When monoclinic ZnC$_{4}$H$_{4}$Se$_{2}$S$_{2}$ (C2) is calculated with PET-MAD-S 1.6 (machine-learned potential), the transverse speed of sound in a polycrystal is 2.026 km/s and the elastic Debye temperature is 256.2 K.
When monoclinic Ga$_{2}$Cu$_{2}$SeS$_{3}$ (C2) is calculated with PET-OMat-S (machine-learned potential), the transverse speed of sound in a polycrystal is 2.696 km/s and the elastic Debye temperature is 330.6 K.
When monoclinic Hg₆SeSTe₄ (#5) is calculated with PET-MAD-S 1.6 (machine-learned potential), the transverse speed of sound in a polycrystal is 1.046 km/s and the elastic Debye temperature is 109.4 K.
We ran GGA-PBEsol on Ba3PbSbSe2Br (Immm) and found that its transverse speed of sound in a polycrystal is 1.738 km/s and its elastic Debye temperature is 175.2 K.
We ran MACE-MPA-0 (machine-learned potential) on orthorhombic In$_{4}$IrPdLa$_{2}$ (Amm2) and found that its transverse speed of sound in a polycrystal is 1.666 km/s and its elastic Debye temperature is 193.1 K.
When orthorhombic InPt$_{2}$Zn (Pmm2) is calculated with HSE06, the transverse speed of sound in a polycrystal is 1.470 km/s and the elastic Debye temperature is 196.5 K.
We ran N12 on orthorhombic Al$_{3}$As$_{2}$Sb (Imm2) and found that its transverse speed of sound in a polycrystal is 3.089 km/s and its elastic Debye temperature is 353.2 K.
We ran GGA-PBEsol on monoclinic AuCu$_{2}$Na$_{3}$C$_{6}$ (C2/m) and found that its transverse speed of sound in a polycrystal is 2.528 km/s and its elastic Debye temperature is 324.9 K.
When cubic Mg$_{3}$SrSi$_{2}$ (Pn$\bar{3}$m) is calculated with GGA-PBEsol, the transverse speed of sound in a polycrystal is 2.734 km/s and the elastic Debye temperature is 309.9 K.
When monoclinic InB$_{3}$As$_{2}$Sb$_{2}$ (C2) is calculated with GGA-PBEsol, the transverse speed of sound in a polycrystal is 3.247 km/s and the elastic Debye temperature is 402.4 K.
We ran GGA-PBEsol on orthorhombic AlCuAg$_{2}$ (Pmmm) and found that its transverse speed of sound in a polycrystal is 1.931 km/s and its elastic Debye temperature is 263.9 K.
When orthorhombic Pt$_{3}$Cs$_{2}$Te$_{4}$ (Fmmm) is calculated with GGA-PBEsol, the transverse speed of sound in a polycrystal is 0.964 km/s and the elastic Debye temperature is 100.3 K.